[DFT-r2SCAN] ordered W₀.₅Mo₀.₅N (P-3m1, trigonal), ε_biax = +2.4% in the (0001) plane: density of states within about 0.2 eV of the Fermi energy = 0.425 states/eV per atom, average electron speed at the Fermi level = 7.408 10⁵ m/s
[DFT-PBE] ordered Ga₀.₃₇₅Al₀.₆₂₅As (P3m1, trigonal), ordered, space group P3m1, 12% unlike pairs: total energy minus that of the P3m1 configuration in which 25% of pairs are unlike = -0.598 meV atom⁻¹
[DFT-r2SCAN] BeS (P63/mmc): computed direct gap Eg,dir = 4.046 eV
[DFT-PBEsol] Sn2HfRuO6 (P4/mmm), at 16 GPa: cell volume per atom = 11.9 Å³ per atom
[DFT-PBE] ZnSn₂GeO₄ (Cm, monoclinic), ε_biax = +2.4% in the (100) plane: a-axis lattice constant = 5.484 Å, cell parameter along the b axis = 5.590 Å, lattice parameter c = 9.653 Å, density = 5.105 g/cm^3, average nearest-neighbor distance = 2.062 Å, shortest bond length from Zn to its first coordination sphere = 2.073 Å
[PBEsol+D3(BJ)] ordered AlP₀.₂₅As₀.₅Sb₀.₂₅ (Amm2, orthorhombic): harmonic average of the effective mass of holes over crystal directions = 0.237 m0
[DFT-PBE] AlMoCo6 (P-6m2), -0.8% biaxial strain in the (11-20) plane: cell volume per atom = 11.4 Å³ per atom
[DFT-PBEsol] ordered AlSb₀.₇₅As₀.₂₅ (P-43m, cubic) (remark: doubtful): εs = 13.2
[HSE06@PBE] HfSiC2 (Cm), +1.2% shear strain between [001] and [010]: computed direct gap Eg,dir = 1.570 eV
[MACE-MPA-0 (machine-learned potential)] Ta2AsP (Imm2), -3% biaxial strain in the (001) plane: cell volume per atom = 16.0 Å³ per atom
[r2SCAN+rVV10] ordered In₀.₅Ga₀.₅N (R-3m, rhombohedral): average electron effective mass = 0.26 m0
[DFT-PBEsol] B₄NP₃ (Pmm2, orthorhombic): harmonic average of the effective mass of holes over crystal directions = 0.288 m0